Simulation summary

We ran r2SCAN on Si24H56BiI9N4 (P-1) and found that its volume is 20 A^3/atom. When tetragonal Au5 Ta1 (P4/mmm) is calculated with r2SCAN, the volume is 18 A^3/atom. When cubic CsNbCl6 (cesium hexachloroniobate(V)) (F-43m) is calculated with MS-B86bl, the volume is 44 A^3/atom. When cubic Al1 Cu1 F4 (P-43m) (P = 6 GPa) is calculated with PBEsol, the volume is 13 A^3/atom.